Computed values

Q: What does DFT-r2SCAN give for CoPdSi₂Zr (space group F222, No. 22) (F222 order)?
A: The V/N is 14.5 A^3/atom.

Q: What does DFT-PBEsol give for AgCdCuPbSe₂Te₂ (space group P1, No. 1)?
A: The V/N is 28.9 A^3/atom.

Q: What does PET-OMat-S (machine-learned potential) give for Mg3La3Pt2Pd (space group P-62m) (+0.5% biaxial strain in the (0001) plane)?
A: The V/N is 24.0 A^3/atom.

Q: What does PET-OMat-S (machine-learned potential) give for Ta₆W (space group I4/mmm, No. 139)?
A: The V/N is 17.9 A^3/atom.